rhombohedral HgSSeZn (space group No. 160), (01-18)-oriented surface by r2SCAN meta-GGA => surface energy 0.2 J/m2
rhombohedral F6InSb (space group No. 148), (01-12)-oriented surface by r2SCAN+rVV10 => surface energy 0.1 J/m2
monoclinic AsSc5Te5 (space group No. 12), (010)-oriented surface by r2SCAN+rVV10 => surface energy 0.5 J/m2
monoclinic CdCu2GeS2Te2 (space group No. 5), (101)-oriented surface by r2SCAN meta-GGA => surface energy 0.4 J/m2
tetragonal As2Pd7Y (space group No. 139), (118)-oriented surface by r2SCAN meta-GGA => surface energy 1.2 J/m2
4H hexagonal silver, (10-11)-oriented surface by r2SCAN meta-GGA => surface energy 1.0 J/m2; vs observed: Ag (Fm-3m): mean surface energy = 1.13 J/m²
monoclinic HfK2Te3 (space group No. 12), (10-1)-oriented surface by r2SCAN meta-GGA => surface energy 0.2 J/m2
monoclinic AsSe3Te (space group No. 11), (102)-oriented surface by r2SCAN+rVV10 (remark: perhaps lowered by a distortion) => surface energy 0.2 J/m2